Computed values

vdW-DF-C09 run on TaVIr6Al4 [I4/mmm], under uniaxial strain of +2.4% in the [001] direction finished: mean density of states in a window of roughly ±0.4 eV centred on E_F = 0.394 states/eV per atom, strain energy per atom = 6.195 meV/atom, σ_uniaxial (tensile > 0) = 6.099 GPa
PBEsol+SOC run on ZrNb2TaS8 [P3m1] finished: mean density of states in a window of roughly ±0.4 eV centred on E_F = 0.576 states/eV per atom
AM05 run on Pt10SiGe [P-1] finished: mean density of states in a window of roughly ±0.4 eV centred on E_F = 0.821 states/eV per atom
r2SCAN run on Sr2Pd2Au2Si3Ge [C2] finished: mean density of states in a window of roughly ±0.4 eV centred on E_F = 0.415 states/eV per atom, frequency of the highest optical mode at Γ in the computed cell = 337.2 cm-1, ΔE_mix vs. I-4m2 SrPdAuSi2 and I-4m2 SrPdAuGe2 = -2.639 meV/atom
rev-vdW-DF2 run on Zr2VCrGe2 [Immm] (remark: doubtful) finished: mean density of states in a window of roughly ±0.4 eV centred on E_F = 0.606 states/eV per atom, degree of spin polarisation around E_F = 9.98 %, highest spin magnetic moment among all atomic sites = 1.222 μ_B
r2SCAN+rVV10 run on W2TiMoTe8 [P-6m2], -0.75% uniaxial strain along [11-20] finished: mean density of states in a window of roughly ±0.4 eV centred on E_F = 0.239 states/eV per atom, strain energy per atom = 0.500 meV/atom, σ_uniaxial (tensile > 0) = -0.795 GPa
HSE03 run on Ba2La2AsP [Imma] finished: mean density of states in a window of roughly ±0.4 eV centred on E_F = 0.787 states/eV per atom
r2SCAN run on Ru4Hf3Si [Im-3m] finished: mean density of states in a window of roughly ±0.4 eV centred on E_F = 0.135 states/eV per atom, G_H = 119.2 GPa, isotropic Young's modulus in the Voigt–Reuss–Hill (VRH) scheme = 304.2 GPa, frequency of the highest optical mode at Γ in the computed cell = 237.9 cm-1, ΔE_mix vs. Pm-3m RuSi and Pm-3m RuHf = -7.450 meV/atom, ν_VRH = 0.276